Simulation summary

B2 RuAl [Pm-3m], -4.5% uniaxial strain along [111]
functional: WC
mean density of states in a window of roughly ±0.2 eV centred on EF: 0.752 states/eV per atom
Fermi velocity averaged over the Fermi surface: 5.751 10⁵ m/s
free-carrier plasma energy averaged over all directions: 7.965 eV
in-plane Drude plasma frequency: 7.902 eV
Drude plasma energy ħω_p along the c axis: 8.090 eV
bulk resistivity × MFP, directional mean: 5.541 10⁻¹⁶ Ω m²

C40 TaGe2, at 10 GPa
functional: MS-PBEl
mean density of states in a window of roughly ±0.2 eV centred on EF: 0.366 states/eV per atom

Ti3Al [I4/mmm], on the lattice of Ti3In
functional: DFT (r2SCAN)
mean density of states in a window of roughly ±0.2 eV centred on EF: 0.994 states/eV per atom
Fermi velocity averaged over the Fermi surface: 2.205 10⁵ m/s
free-carrier plasma energy averaged over all directions: 3.048 eV
in-plane Drude plasma frequency: 3.444 eV
bulk resistivity × MFP, directional mean: 15.27 10⁻¹⁶ Ω m²
ab-plane ρ × λ: 12.04 10⁻¹⁶ Ω m²

Ir [I4/mmm]
functional: TPSS
mean density of states in a window of roughly ±0.2 eV centred on EF: 1.172 states/eV per atom
Fermi velocity averaged over the Fermi surface: 6.640 10⁵ m/s